We ran r2SCAN+rVV10 on a TbMg(100)/Y₃GaO₆(110) junction (remark: this method failed a lab check: work of separation) and found that its separation work is 1.63 J/m2.